Within the study of doping limits (r²SCAN+rVV10, against HSE06's band edges), InGaTeSe [P6_3mc] is found to have an EF − EV at the p-type doping limit of -0.73 eV and an upper limit of the Fermi level under n-type doping, measured down from the CBM of -0.28 eV.
Within the study of doping limits (r²SCAN+rVV10, against HSE06's band edges), K2PdSe2 [Immm] is found to have an EF − EV at the p-type doping limit of -1.03 eV and an upper limit of the Fermi level under n-type doping, measured down from the CBM of -0.48 eV.
Within the study of doping limits (r²SCAN, against HSE06's band edges), TlInTeO6 [P321] is found to have an EF − EV at the p-type doping limit of 1.57 eV and an upper limit of the Fermi level under n-type doping, measured down from the CBM of -1.54 eV.
Within the study of doping limits (r²SCAN+rVV10, against HSE06's band edges), barium telluride [P6_3/mmc] is found to have an EF − EV at the p-type doping limit of -0.51 eV and an upper limit of the Fermi level under n-type doping, measured down from the CBM of -1.54 eV.